Simulation summary

Within HSE06-D3(BJ)//r²SCAN+rVV10, the reaction SiH3* + H* → SiH2* + H2(g) (elimination from an adsorbed fragment; the group's H leaves with the other site's H) at two neighbouring atoms of a step's edge (Si-SiH3 and Si-H) on stepped silicon (001)-(2×1) surface, nonrebonded SB edge structure, all other surface sites capped by H (A = 4.73 nm² per surface cell) (remark: not checked against measurements; other bonds change too; the path's product lies well above the lowest) is found to have a reaction energy (to the separated products) of 2.24 eV, a reaction energy (to the adsorbed products, before desorption) of 2.18 eV and a desorption energy of the gaseous product of 0.06 eV. Gallium on the hafnium site (Ga_Hf) in 1T-hafnium disulfide was studied in DD-RSH-CAM (remark: this method missed its lab check), where its transition level above valence band (+1/-1) equals 0.34 eV and its transition level below conduction band (+1/-1) equals 1.71 eV. Within ωB97X-D3(BJ), gaseous SnCl3I⁺ (doublet, cation of: trichloroiodotin) is found to have a Hirshfeld charge on the Sn atom of 0.61 e, a Hirshfeld charge on each Cl atom of -0.04 e, a Hirshfeld charge on the I atom of 0.51 e, a Hirshfeld spin population on the Sn atom of 0.02, a lowest Hirshfeld spin population on one Cl atom of 0.00 and a highest Hirshfeld spin population on one Cl atom of 0.03. Within transition-state theory on optB88-vdW//r²SCAN+rVV10, the reaction [O]* + Hf(NMe2)4 → NMe2* + [O]Hf(NMe2)3 (Hf(NMe2)4 = tetrakis(dimethylamido)hafnium) at a full inhibitor layer of butanoic acid (bound by nPrCOOH → C4H7O* + O* + ½ H2; 4.0 per nm²) on bare (110) face of tungsten (1.48 nm² surface unit cell, gas-phase pressure of 10 Pa) (remark: not checked against measurements; an upper limit; from a constrained structure, not a true saddle; the true top may be higher; with estimated vibrations) is found to have a log10 of the rate constant of the reaction from the adsorbed state in s⁻¹ (250 °C) of -10.8. Cu replacing Pt at the peak of the γ-surface path for a 1/6[11-2] displacement on (111) in platinum (Pt) (space group Fm-3m, cubic) was studied in r2SCAN meta-GGA (remark: not checked against measurements), where its segregation energy (on the site nearest the fault plane, negative if bound) equals 0.065 eV, its segregation energy (on the lowest site near the fault, negative if bound) equals -0.023 eV and its change in the fault energy per 1% of sites (estimated for a dilute random solution) equals -2.1 mJ/m². Within ωB97M-V//ωB97X-D3(BJ), the gas-phase fragmentation [FeS2]⁺ (rearranged structure) → S⁺ + FeS (remark: not checked against measurements; spin-contaminated) is found to have a dissociation energy at 0 K of 6.26 eV. Within r2SCAN meta-GGA, tetragonal (P42/nmc) ZrO2 with Y on 6.25% of the cation sites, Ge on 3.12% of the cation sites and compensating vacancies on 1.56% of the O sites (stress-free, one quasi-random Zr29Y2GeO63 cell) (remark: the same calculation in r2SCAN+rVV10 missed its lab check) is found to have an energy relative to the polar Pca21 phase of -20.7 meV per formula unit. An O atom (neighbours Ga at 1.86 Å (which has 4 O), Zn at 1.97 Å (4 O), In at 2.04 Å (5 O); 3.13 Å from the defect) at an O vacancy (charge 0; the missing O was bonded to 1 In and 2 Ga; nearest metals Ga at 1.5 Å, Ga at 1.6 Å, In at 2.3 Å, Zn at 3.1 Å and Ga at 3.4 Å) in amorphous 1:1:2 indium-gallium-zinc oxide (broadening of 1 eV, energy axis shifted so the ZnO peak matches experiment) was studied in r²SCAN with half a core hole (remark: such values missed their lab check; a learned potential made the glass), where its onset of the O K-edge absorption (where the cross-section reaches 0.25 Mb) equals 531.34 eV, its centroid of the O K-edge absorption (over 528 to 548 eV) equals 538.72 eV, its peak energy of the O K-edge absorption (1st of 2 peaks) equals 536.1 eV and its peak energy of the O K-edge absorption (2nd of 2 peaks) equals 542.1 eV.